{"formula": "Ru(TMM)(CO)3/O2/H2 ABC-type thermal ALD process for Ru on Ru(10-15)", "case": "doses: 10 Pa for 2 s then 100 Pa for 10 s then 100 Pa for 10 s, with 5 s purges, tmm: trimethylenemethane", "xc": "a mean-field microkinetic model on optB88-vdW//rev-vdW-DF2 (worse than guessing on published processes)", "remark": "this model missed its lab check; every site acts as a step edge in the model; the precursor already loosens a ligand as it lands; the model has no sink for the precursor's carbon, so any that stays limits growth; self-limited growth", "net Ru loading per cycle at T = 200 °C [atoms/nm²]": 4.6, "net Ru loading per cycle at T = 300 °C [atoms/nm²]": 4.8, "net Ru loading per cycle at T = 400 °C [atoms/nm²]": 4.3}